Computed values

| formula | symmetry | case | functional | remark | result |
|---|---|---|---|---|---|
| trigonal MgYAu₂Zn₂ | P3̄m1, trigonal | - | PET-MAD-S 1.6 (machine-learned potential) | - | compression modulus 85 GPa |
| SrAu3Ge | C2/m | neutral Sr interstitial, 30-atom cell, from the pure elements | GGA-PBEsol | - | E_form 0.15 eV |
| Ni2Cu2Al3 | R3m | (11-20) surface, 4.0 Å film | HSE | - | near-Fermi-level density of states (DOS, window half-width ≈ 0.2 eV) 0.394 states/eV per atom |
| orthorhombic Ag₂HgGeSe₂Te₂ (110) surface | Fmm2, orthorhombic | 9.2 Å slab | r2SCAN+rVV10 | - | ionization potential 5.42 eV |
| ScHf2Cu9 | C2/m | Au substituting for Cu (site 3 of 3), 1 in 27 | HSE | - | near-Fermi-level density of states (DOS, window half-width ≈ 0.4 eV) 0.595 states/eV per atom |
| tetragonal Tl₂TeCl₄I₂ | I4/m, tetragonal | - | GGA-PBEsol | - | cell volume per atom 31.7 A^3/atom |
| In3Ga3P4As2 | P1 | Si substituting for As (site 1 of 2), 1 in 6 | HSE | - | computed maximum bandgap in the neighbourhood of the Fermi energy 0.583 eV; computed E_LUMO − E_HOMO 0.000 eV |
| trigonal HgZn₂S₃ (112̄0) surface | P3m1, trigonal | 3.9 Å slab | PET-OMat-S+D3(BJ) (machine-learned potential) | - | surface formation energy 0.43 J/m^2 |
| hexagonal Mg₆RhBi₂ (101̄0) surface | P6̄2m, hexagonal | 14.0 Å slab | optB88-vdW | - | electron work function 3.55 eV |
| cubic NaMgIrH₆ | F4̄3m, cubic | substitutional Sn on the Ir site (Sn_Ir), 1-in-4 replacement | r²SCAN | - | substitution energy 6.78 eV |
| rhombohedral Na₂LiScCl₆ | R3, rhombohedral | neutral missing Sc atom (v_Sc), supercell size: 40 atoms | r²SCAN | - | average outward displacement of the defect's nearest neighbors -0.166 angstrom; largest atomic shift in the host crystal 0.816 angstrom |
| CuBiS2 | Fdd2 | (100) surface, 7.6 Å film | MS-PBEl | - | EA 3.13 eV |
| monoclinic CsZnBr₃ (001) surface | C2/m, monoclinic | 5.8 Å slab | HSEsol | - | ionization potential 7.35 eV |
| PtNiCu2 | P4/mmm | - | PBEsol+DMFT | - | maximum dynamically screened moment of a d shell in the paramagnetic state 0.476 μB; highest instantaneous on-site magnetic moment of the d electrons 1.030 μB |
| monoclinic CoPd₂ (100) surface | C2/m, monoclinic | 14.5 Å slab | HSE | - | total magnetic moment per atom 0.95 μB/atom |
| trigonal WMoAl₂N₄ | P3m1, trigonal | - | r2SCAN+SOC | doubtful: it includes the strain energy of another functional's geometry | formation energy from the elements -0.84 eV per atom |